Simulation summary

amorphous In-Ga-Zn oxide (In:Ga:Zn = 4:1:1), Zn atom (neighbours O at 1.83, 1.96 and 2.04 Å; nearest metal Ga at 2.67 Å; 1.85 Å from the defect) at an O vacancy (charge +1; the missing O was bonded to 2 In, 1 Ga and 1 Zn; nearest metals Zn at 1.9 Å, Ga at 2.0 Å, In at 2.5 Å, In at 2.7 Å and Ga at 3.2 Å) by LAK on r2SCAN geometries (remark: a learned potential made the glass; the structure isn't a minimum in HSE06; this form is never the stable one in HSE06) -> l = 0 component of the spin population in the atom's PAW augmentation sphere 0.024 electrons, on-site p spin magnetisation within the PAW radius 0.048 electrons, d component of the site-projected spin magnetisation (PAW sphere) 0.022 electrons
bare TiN(100), N atom (in C9H24N3Zr; bonded to 2 C and Zr) of the adsorbed product of the step Zr(NEtMe)4 → Zr(NEtMe)3* + NEtMe*, coverage 0.86 per nm² by RPBE ΔSCF on r2SCAN+rVV10 geometries (remark: not checked against measurements; the product may have lower forms; the hole is probably overscreened in this small cell) -> core-level N 1s binding-energy shift (relative to N bonded to 2 C and Zr in gaseous Zr(NEtMe)4, after adding the adsorbate-free surface's work function) -1.18 eV
dissociation of adsorbed HCOOH into adsorbed CHOH and O on Ir(211) with 1.6 preadsorbed Cp ligands per nm², slab area 1.82 × 10⁻¹⁴ cm² per cell by RPBE//rev-vdW-DF2 (remark: not checked against measurements) -> energy change of the surface reaction, each species adsorbed on its own -0.58 eV
tetragonal Ta$_{4}$N$_{5}$ in I4/m, Sb in solid solution, Δμ$_{i}$ ≤ 0 and vacancy E$_{f}$ ≥ 0 as the only bounds on the rich limits, no limits from other compounds by RPBE on r2SCAN geometries (remark: not checked against measurements; a lower, disordered structure isn't counted; a lower resting form isn't counted; this route is in doubt) -> Ta-rich equilibrium activation enthalpy of interstitial diffusion, with its most stable site as the zero of energy 5.50 eV, N-rich equilibrium activation enthalpy of interstitial diffusion, with its most stable site as the zero of energy 6.27 eV
tetragonal TaAs in I4$_{1}$md, unsupported 0.59-nm-thick nanosheet with (001) faces, made, asymmetric slab of 4 atomic layers, ordered N adlayer (8.4 atoms/nm²) on the Ta-terminated top surface, 300 K, transport along the higher-conductivity in-plane <100> direction by r2SCAN meta-GGA (remark: not checked against measurements; for the clean film: magnetic here, unlike the bulk, perhaps spuriously) -> ballistic conductance relative to the clean film along the same crystal direction 1.93
non-crystalline In–Ga–Zn oxide with [In]:[Ga]:[Zn] = 1:1:4, in the absence of defects by r2SCAN ΔSCF (remark: such values missed their lab check; a learned potential made the glass) -> shift in the mean O 1s − Ga 2p binding-energy difference vs. crystalline β-Ga$_{2}$O$_{3}$, averaged over 6 quenched samples -0.22 eV, change in the average O 1s minus Ga 2p core-level binding-energy separation with respect to crystalline β-Ga$_{2}$O$_{3}$, lowest value among 6 quenched samples -0.42 eV, shift in mean E$_{B}$(O 1s) − E$_{B}$(Ga 2p) with respect to crystalline β-Ga$_{2}$O$_{3}$, largest of 6 quenched samples -0.14 eV, 1σ of Δ⟨E$_{B}$(O 1s) − E$_{B}$(Ga 2p)⟩ over 6 quenched samples 0.11 eV, Δ(mean ΔBE O 1s − In 3d) vs crystalline In$_{2}$O$_{3}$, mean of 6 quenched samples 0.14 eV, shift in mean E$_{B}$(O 1s) − E$_{B}$(In 3d) with respect to crystalline In$_{2}$O$_{3}$, lowest of 6 quenched samples 0.05 eV
initially bare rutile TiO2(110), after replacing 1.7 O per nm² by S, periodic surface cell, 1.15 nm² in area by HSE06//r2SCAN+rVV10 (remark: sensitive to the slab's thickness) -> vacuum potential energy step change from the unmodified surface, relative to the deep-slab potential 0.20 eV
m-ZrO$_{2}$, O$_\text{i}$-Si$_\text{Zr}$ associate, charge +1, spin 1/2, about C1 symmetry, nucleus: O with 1 O at 1.32 Å, 1 Si at 1.85 Å and 1 Zr at 2.71 Å, part of the defect and with the most spin by HSE06 hybrid DFT (remark: the sign means little, as η is near 1) -> ¹⁷O quadrupole coupling constant 12.2 MHz, quadrupolar asymmetry parameter η$_{Q}$ 0.99
GeS$_{2}$ glass, one Ne atom, single-cell bottleneck, center-to-nearest-atom distance 2.69 Å in the pristine glass, closest approach 2.78 Å between Ne and S by r2SCAN+rVV10 (remark: a learned potential made the glass; the top is approximate, as no saddle converged) -> distance covered in the barrier-crossing hop 3.4 Å, maximum displacement of any glass atom between the initial and final states of the hop 0.4 Å, E$_{m}$ of that single hop from its higher-energy site (coarser settings) 0.11 eV, diffusion barrier of that individual hop from its more stable site, with coarser settings 0.12 eV
dehydrated amorphous SiO$_{2}$ with strained, exposed Si sites and 1.4 free OH/nm², C atom (bonded to H, 2 C and Hf; one of 10 alike) of intact adsorbed HfCp2Me2, surface concentration Γ = 0.69 nm⁻² by r2SCAN ΔSCF on r2SCAN+rVV10 geometries (remark: not checked against measurements; one small patch, and a learned potential made the glass; the surface is metastable, as it has a lower form; partly dissociated, with a bond stretched by over 18%; at best metastable, as a reacted form is lower) -> core-level C 1s binding-energy shift (relative to C bonded to H, 2 C and Hf in gaseous HfCp2Me2) 1.31 eV, initial-state part of the C 1s shift (relative to C bonded to H, 2 C and Hf in gaseous HfCp2Me2) 1.92 eV, final-state (screening) part of the C 1s shift (relative to C bonded to H, 2 C and Hf in gaseous HfCp2Me2) -0.61 eV
protolytic cleavage of a ligand from RuCl4 by HN(CH3)2 yielding Ru(N(CH3)2)Cl3 and HCl in the gas phase by transition-state theory with Eckart tunneling on PW6B95-D3(BJ)//ωB97X-D3(BJ) (remark: the same calculation in ωB97M-V missed its lab check on rates; a ground state's spin is unsure) -> log10 of the bimolecular rate constant in cm³/(molecule·s) at 100 °C (high-pressure limit) -17.0, log10 of the bimolecular rate constant in cm³/(molecule·s) at 200 °C (high-pressure limit) -16.4, log10 of the bimolecular rate constant in cm³/(molecule·s) at 300 °C (high-pressure limit) -15.9, log10 of the bimolecular rate constant in cm³/(molecule·s) at 400 °C (high-pressure limit) -15.5
cubic Mo$_{3}$Si in Pm$\bar{3}$n, Mn$_\text{i}$ by r2SCAN meta-GGA -> partial charge on manganese from Bader analysis -0.37 e, μ(Mn) 0 μB, trace of the relaxation volume tensor 17.3 Å^3, d$_{min}$(Mn-Mo) 2.18 Å, d$_{min}$(Mn-Si) 2.27 Å